We ran HSE06 + one-dimensional multiphonon theory on Cu substituting for Y (Cu_Y) in cubic O3Y2 in Ia-3 (on the Y site with 6 O neighbours at a mean 2.28 Å, net spin 1 μB at charge -1 and 0 μB at charge -2) (remark: it has rearranged away from the named sites; depends on where the coupling is taken; such values missed their lab check badly, and real capture can be far faster) and found that its direct MPE electron capture cross section at 300 K (initial charge -1) is 4e-17 cm², its direct MPE electron capture cross section at 150 K (initial charge -1) is 6.4e-18 cm², its direct MPE electron capture cross section at 450 K (initial charge -1) is 1.1e-16 cm², its direct multiphonon rate coefficient for electron capture at T = 300 K into the defect with initial charge q = -1 is 6.5e-10 cm³/s and its apparent activation energy for thermally activated electron capture, from σn(T) near 300 K, capture at charge -1 is 0.07 eV. We ran DFT (r2SCAN) on an Re atom dissolved interstitially in amorphous Ru50Zr50 (relaxed from the largest voids, mean over sites) (remark: a learned potential made the glass) and found that its Bader charge of Re at its equilibrium site is -1.18 e, its volume of the Bader basin of Re at its resting site is 22.7 Å³, its local moment on the Re atom at its resting site is 0 μ_B and its shortest interatomic distance from Re after relaxation is 2.49 Å. We ran hybrid DFT (HSE06) on Mg substituting for Al adjacent to Mg substituting for Al (Mg_Al–Mg_Al) in alpha-Al2O3 in R-3c (charge +1, spin 3/2, about C1 symmetry) (remark: the ground state is unsure) and found that its total spin population on the Al atoms is -0.05 electrons, its total spin population on the Mg atoms is 0.01 electrons and its total spin population on the O atoms is 3.04 electrons. We ran DD-r²SCAN on B on C's site next to Mg on Si's site in 4H-SiC in P63mc (on the hexagonal site of Si and the quasi-cubic site of C, net spin 2 μB at charge +1 and 1 μB at charge 0, in a metastable form at charge +1) (remark: one charge is never the lowest (negative U)) and found that its transition level ε(+1/0) measured from the VBM is 0.40 eV and its transition level ε(+1/0) measured down from the CBM is 3.10 eV. When one additional B atom incorporated in an amorphous Al60Ti40 matrix (in one cell, at the most stable site, with nearby atoms Al 2.19, Al 2.22, Al 2.25, Al 2.32, Ti 2.35, Ti 2.41, Ti 2.44, Ti 2.64 Å away, without zero-point energy) is calculated with PBEsol on rescaled r²SCAN geometries (remark: not checked against measurements; a learned potential made the glass), the E_sol per atom at the most stable site, α-rhombohedral B reference is -0.94 eV. When an ordered alloy with Pb on 1 of 16 Mo sites in Mo in Im-3m (neutral Mo15Pb cell of symmetry Pm-3m, in tension along [100], other stresses relaxed) is calculated with DFT (r2SCAN), the transverse strain along [010] at 1% tensile strain is -0.3 %, the transverse strain along [010] at 2.5% tensile strain is -0.7 %, the transverse strain along [010] at 5% tensile strain is -1.4 %, the transverse strain along [010] at 7.5% tensile strain is -2.2 %, the transverse strain along [010] at 10% tensile strain is -2.9 % and the transverse strain along [010] at 12.5% tensile strain is -3.8 %. When P on N's site next to P on N's site in wurtzite GaN in P63mc (charge +2, Cs symmetry, local vibrational mode: the highest of 4, mainly a stretch of Ga-P, in a phonon gap) is calculated with HSE06 at r²SCAN's lattice (remark: its lab check passed, but had no case like this), the harmonic vibrational wavenumber is 484 cm-1. We ran hybrid DFT (HSE06) on the H interstitial near the amorphous Al2O3/bixbyite In2O3(001) interface (0.6 Å into the amorphous Al2O3 from interface 2, bonded to 1 O at charge +1, bonded to 2 Al at charge -1) (remark: one site in one model; a metastable level; its depth differs with its charge; this method missed its lab check; includes rebonding) and found that its vertical level above valence band of bixbyite In2O3 (charge -1 to 0) is 0.46 eV, its relaxation energy after the vertical transition from charge -1 to 0 is 1.75 eV and its mass-weighted displacement ΔQ between charge states 0 and -1 is 5.8 amu^½ Å. We ran r²SCAN on HSE06 geometries on Au substituting for Ti (Au_Ti) in antiferrodistortive O3SrTi (charge 0, spin 1/2, about C1 symmetry, nucleus: Ti with 6 O at 1.83 to 2.02 Å, 3.95 Å from the atom with the most spin) (remark: hardly checked against measurements for such a metal; this charge is never the stable one; some of the distortion may be the host's own; in a test radical the isotropic part was over 25% off the all-electron value) and found that its isotropic part of the ⁴⁷Ti hyperfine tensor is -14.6 MHz and its ⁴⁷Ti anisotropic hyperfine coupling b (A∥ = a + 2b) is -2.35 MHz. We ran hybrid DFT (HSE06) on Sc substituting for Hf adjacent to a H interstitial (Sc_Hf–H_i) in monoclinic HfO2 (in its lowest form at each charge) (remark: the supercell may bias an open shell's anisotropy; not checked against measurements) and found that its Fermi level above EV at which the stable charge state changes between +1 and 0, for a hydrostatic volume change of -1.5% is 0.332 eV, its Fermi level above EV at which the stable charge state changes between +1 and 0, for a hydrostatic volume change of +1.5% is 0.375 eV, its defect level E(+1/0) − Ev, (001) biaxial strain of -2% is 0.347 eV, its defect level E(+1/0) − Ev, (001) biaxial strain of +2% is 0.405 eV, its thermodynamic transition level ε(+1/0) relative to the valence band maximum, uniaxial stress along [100] giving -1% strain is 0.351 eV and its thermodynamic transition level ε(+1/0) relative to the valence band maximum, uniaxial stress along [100] giving +1% strain is 0.348 eV. When La substituting for Si (La_Si) in C2SiTi3 in P6_3/mmc is calculated with PBEsol on r²SCAN geometries (remark: not checked against measurements), the La impurity formation energy, referenced to bulk La and bulk Si is 2.87 eV. When an O atom (bonded to 2 Si at 1.65 Å with an angle of 116°; bonded to the added Si; 1.6 Å into the amorphous SiO2 from the interface) at Si on C's site (charge 0; 0.2 Å into the amorphous SiO2 from the interface) in a stack of SiO2-covered 4H-SiC(1-100) is calculated with hybrid DFT (HSE06) (remark: one small model of the interface), the ground-state intrinsic atomic orbital charge q_IAO of O is -0.88 e. When polar orthorhombic (Pca21) HfO2 with Al on 12.5% of the cation sites and W on 6.25% of the cation sites (stress-free, one quasi-random Hf26Al4W2O64 cell) is calculated with r²SCAN+rVV10 (remark: not checked against measurements), the calculated bandgap (counting any defect levels) is 2.70 eV. When Se on O's site in bixbyite In2O3 in Ia-3 (net spin 1 μB at charge +3 and 0 μB at charge +2, in a metastable form at charge +3) is calculated with hybrid DFT (HSE06) (remark: it has rearranged away from the named sites; one charge is never the lowest (negative U); such values missed their lab check), the Franck–Condon relaxation energy in charge state +3 after a vertical transition from charge state +2 is 0.64 eV, the SHR in charge state +3, from the geometry of charge state +2 is 23, the accepting-mode phonon energy ħΩ for charge state +3, along the +3/+2 configuration coordinate is 21 meV, the Franck–Condon relaxation energy in charge state +2 after a vertical transition from charge state +3 is 0.97 eV, the SHR in charge state +2, from the geometry of charge state +3 is 30 and the accepting-mode phonon energy ħΩ for charge state +2, along the +3/+2 configuration coordinate is 27 meV. We ran DFT (r2SCAN) on a Ga atom (with a share of the trapped electrons; neighbours O at 1.84, 1.92 and 1.95 Å; nearest metal Ga at 2.47 Å; 1.65 Å from the defect) at an O vacancy with one H 2.8 Å away (charge -1; as H on metal; the missing O was bonded to 3 Ga; the metals nearest to the vacant site are Ga at 1.5 Å, Ga at 1.6 Å, Ga at 2.3 Å, Ga at 2.9 Å and Ga at 3.1 Å) in amorphous Ga-Zn oxide (Ga:Zn = 5:1) (remark: not checked against measurements; a learned potential made the glass; metals trap two of the electrons; without the cell's charged background, about 0.2 eV higher per unit of positive charge; with the core hole its sign may differ) and found that its initial-state contribution to the Ga 1s binding energy shift from the average over Ga atoms in the defect-free film is -0.45 eV and its initial-state Ga 1s core-level binding energy shift relative to the same atom in the defect-free structure is 0.14 eV. When a Zn atom (bonded to 4 O; 3.10 Å from the defect) at an O vacancy holding two H (charge 0; as two H on metals; the missing O was bonded to 1 Ga and 3 Zn; nearest metals Ga at 1.8 Å, Zn at 2.1 Å, Zn at 2.2 Å, Zn at 3.1 Å and Zn at 3.2 Å) in a-GaZnO (Ga:Zn = 1:2) is calculated with HSE06 on r²SCAN geometries (remark: such values missed their lab check; a learned potential made the glass; includes a lasting rearrangement of the glass), the C_Q(⁶⁷Zn) is -34.7 MHz. We ran r²SCAN+rVV10 on a single indium atom on the (111) face of silver (unreacted with the surface) (remark: this method missed its lab check) and found that its −E_ads, relative to the free atom (positive for stable adsorption) is 2.41 eV. When a free-standing (001) slab, 1.14 nm thick, of PTa in I4_1md (8 atomic layers, unlike faces with the top one Ta-terminated, with 9 O atoms/nm² adsorbed in an ordered layer on the top face, 300 K, current along the more conductive in-plane <100> axis) is calculated with PBEsol + non-self-consistent spin-orbit coupling on rescaled r²SCAN geometries (remark: not checked against measurements), the width-normalized ballistic conductance at ΔEF = -0.2 eV is 6.17 G₀/nm, the width-normalized ballistic conductance at ΔEF = -0.1 eV is 5.55 G₀/nm, the width-normalized ballistic conductance at ΔEF = +0.1 eV is 3.90 G₀/nm and the width-normalized ballistic conductance at ΔEF = +0.2 eV is 3.81 G₀/nm. We ran TASK on interstitial H near the interface of SiO2 on Si(001) (model 2) (0.1 Å into the Si from interface 1, bonded to 2 Si at charge +1, bonded to 1 Si at charge -1) (remark: one site in one model; includes a wider rearrangement of the stack; its rebonding leaves an atom further out short of a bond; its depth differs with its charge; the same calculation in HSE06 missed its lab check) and found that its energy of the +1/-1 charge transition level above the valence-band maximum of silicon is 0.51 eV. We ran DFT (r2SCAN) on a Zn atom (bonded to 4 O; to 5 O without the defect; 3.79 Å from the defect) at interstitial H (charge -1; as a hydroxyl; nearest metals Zn at 2.5 Å, Zn at 2.5 Å, Zn at 2.5 Å, Zn at 2.6 Å and Zn at 3.1 Å) in a-InZnO (In:Zn = 1:5) (remark: not checked against measurements; a learned potential made the glass; it may ionize in a larger cell; metals trap two of the electrons, and in HSE06 such forms are almost never as stable as charge +1; without the cell's charged background, about 0.2 eV higher per unit of positive charge; with the core hole its sign may differ) and found that its initial-state contribution to the Zn 1s binding energy shift from the average over Zn atoms in the defect-free film is 0.54 eV and its initial-state Zn 1s core-level binding energy shift relative to the same atom in the defect-free structure is 0.22 eV. When HO2⁻ cleavage of the Si–N bond in Si(NHSiH3)F2–NHSiH3 (Si3N4 cluster model) in aqueous solution, without O–O bond scission (3 further explicit waters, etchant at 1 mol/L, associative path) is calculated with LC-ωPBE-D3(BJ)/SMD//B3LYP-D4 (remark: this method missed its lab check; in ωB97M-V/SMD it lies below a neighboring minimum, so is no barrier from that side), the Gibbs free energy of the second transition state (H transfer) relative to the separated reactants at 25 °C is 0.8 kJ/mol. We ran DFT (PBEsol) on polar orthorhombic (Pca21) Hf0.75Zr0.25O2 with La on 6.25% of the cation sites and compensating vacancies on 1.56% of the O sites (stress-free, one quasi-random Hf23Zr7La2O63 cell, uniform polarization reversal with oxygen crossing the cation planes, through Pbcm) (remark: not checked against measurements) and found that its transition-state energy for polarization switching, relative to the initial polar state is 145.5 meV per formula unit, its energy offset of the reversed-polarization state from the starting state, without dopant migration is 4.5 meV per formula unit and its Ps = ΔP/2 along the c axis is 66.0 μC/cm². When Bi substituting for Se (Bi_Se) in AsGeSe in Pnna is calculated with hybrid DFT (HSE06) (remark: not checked against measurements), the ZPL for capture of a valence-band hole (initial charge state -1) is 1.53 eV, the relaxation energy for hole capture in charge state -1 is 0.15 eV, the average phonon energy for hole capture in charge state -1 is 23 meV, the lower bound on the HR factor for hole capture at charge -1 is 6.3, the classical activation barrier to radiationless hole capture at a centre of charge -1 is 3.22 eV and the peak photon energy emitted if hole capture by the -1 charge state is radiative is 1.38 eV. We ran HSE06 ΔSCF on r²SCAN+rVV10 geometries on a surface O atom (bonded to H and Zr, and to C of the adsorbate; 0.4 Å above the adsorbate-free surface's top heavy atom) beside intact adsorbed benzaldehyde on ZrO2(-111) (monoclinic, hydroxylated, bridging OH at 4.5 nm⁻²) (coverage 0.75 per nm²) (remark: its lab check passed, but had no case like this; a bond of the surface opens) and found that its O 1s BE (vs. E_vac of the adsorbate-free surface, one-point calibration to experiment) is 537.73 eV and its O 1s chemical shift referenced to the substrate's own O 1s line is 3.10 eV. When an ordered alloy with Ag on 1 of 16 Cu sites in Cu in Fm-3m (neutral Cu15Ag cell of symmetry Im-3m) is calculated with DFT (r2SCAN), the average lattice constant a (per host unit cell) is 3.614 Å. When Co(CH2CHCH2)(ads) → Co(CH2CHCH)(ads) + H(ads) on CoSi2(110) with mixed Co/Si termination is calculated with optB88-vdW//rev-vdW-DF2 (remark: the same calculation in rev-vdW-DF2 missed its lab check; the surface itself rearranges), the activation energy from the adsorbed reactant is 0.81 eV. When an In atom (bonded to 4 O; 2.49 Å from the defect) at an O vacancy holding one H (charge +1; as H on metal; the missing O was bonded to 3 In and 1 Zn; nearest metals In at 2.1 Å, Zn at 2.4 Å, In at 2.6 Å, In at 2.7 Å and In at 3.0 Å) in a-InZnO (In:Zn = 2:1) is calculated with HSE06 on r²SCAN geometries (remark: such values missed their lab check, which had only other elements; a learned potential made the glass; includes a lasting rearrangement of the glass), the QCC C_Q for In-115 is -348 MHz. We ran r²SCAN with half a core hole on an O atom (of a hydroxyl; neighbours Zn at 1.98 Å (which has 4 O), Zn at 2.15 Å (5 O), In at 2.33 Å (6 O); H at 0.983 Å; 0.98 Å from the defect) at interstitial H (charge +1; as a hydroxyl; nearest metals Zn at 2.4 Å, Zn at 2.4 Å, Zn at 2.5 Å, In at 2.8 Å and Ga at 2.8 Å) in amorphous indium gallium zinc oxide with an atomic ratio of In:Ga:Zn = 1:3:6 (remark: such values missed their lab check; a learned potential made the glass; includes a lasting rearrangement of the glass) and found that its O K-edge XANES onset shift (same atom, with defect minus without) is 2.06 eV and its shift in the center of gravity of the O K-edge absorption relative to the same atom without the defect is 1.36 eV. When the P21/c monoclinic phase of HfO2 with Lu dopants at 6.25% of cation sites and charge-neutralizing O vacancies at 1.56% of sites (clamped to the polar phase's (111) plane at -2% biaxial strain, in its own lowest orientation, one quasi-random Hf30Lu2O63 cell) is calculated with DFT (PBEsol) (remark: not checked against measurements; the monoclinic phase is strongly distorted), the energy difference from the polar Pca2_1 film, E − E_film(Pca2_1) is 5.0 meV per formula unit. When an O atom (in C11H20O2; bonded to C, and to Si of the surface; accepting an H bond from O) of reacted 2,2,6,6-tetramethyl-3,5-heptanedione (enol) (inserted into a surface Si-N bond) on amorphous Si3N4 with 4.3 NH2 and 4.3 NH per nm² (coverage 0.43 per nm²) is calculated with r²SCAN on r²SCAN+rVV10 geometries (remark: one small patch, and a learned potential made the glass; the surface is metastable, as it has a lower form; other products may be lower), the ground-state partial charge on O from Bader analysis is -1.39 e, the Bader charge on core-ionised O, counting the hole's positive charge is -0.82 e and the Bader electron gain ΔN of the adsorbate in response to core ionization (overestimates the transferred charge) is 0.28. We ran PBE0-D3(BJ)//ωB97X-D3(BJ) on the gas-phase dissociative ionization e⁻ + Hf(allyl)(NMe2)3 → Hf(allyl)(NMe2)2 + NMe2⁺ (rearranged) + 2 e⁻ (remark: not checked against measurements) and found that its Eth (thermochemical, 0 K) is 9.23 eV. We ran RPBE-D3//r²SCAN+rVV10 on HBr on InP(100)(2×2) terminated by P dimers carrying one H per dimer (coverage 0.72 per nm², intact) (remark: not checked against measurements; at best metastable, as a reacted form is lower in r2SCAN+rVV10) and found that its adsorption energy E_ads (negative = exothermic) is -0.44 eV.